Calculated properties

formula & space group & system & method & result \\
\hline
Nb2S5 & Pmm2 & - & PBEsol & electronic density of states near the Fermi level (within about 0.4 eV) 0.379 states/eV per atom \\
Ag5NiSn2 & Pmmn & -0.8% biaxial strain parallel to (100) & PBEsol & electronic density of states near the Fermi level (within about 0.4 eV) 0.386 states/eV per atom; elastic strain energy 1.025 meV/atom; mean biaxial stress (tension positive) -1.207 GPa \\
Al8Co3Ni4Rh & P4/mmm & under +1.5% shear between [110] and [001] & LDA & electronic density of states near the Fermi level (within about 0.4 eV) 0.503 states/eV per atom; elastic strain energy 1.141 meV/atom; shearing stress (τ) 2.125 GPa \\
t-platinum dibismuthide & - & - & optB86b-vdW & electronic density of states near the Fermi level (within about 0.4 eV) 0.414 states/eV per atom \\